Calculated properties

O vacancy with 2 added H atoms near the amorphous HfO₂/amorphous In₂O₃ interface, 0.6 Å into the a-In₂O₃ from interface 1
functional: r2SCAN
remark: one site in one model; one charge is only metastable; the glass itself may hold the carrier; the passivant doesn't stay bonded at the defect; includes a wider rearrangement of the stack; the same calculation in HSE06 missed its lab check
ε(+4/+2) − E_VBM, a-In₂O₃: 2.08 eV